DFT results

| Crystal | Functional | Remark | Gibbs energy of reaction at 700 K and 1 bar [kJ/mol] |
|---|---|---|---|
| the gas-phase reaction Cr(CO)5(PH3) → Cr(CO)4(PH3) + CO | ωB97M-V//PBE0-D3(BJ) | this method missed its lab check | 47 |
| gas-phase reaction W(O)Me4 → W(O)Me3 + Me | ωB97M-V//PBE0-D3(BJ) | - | 66 |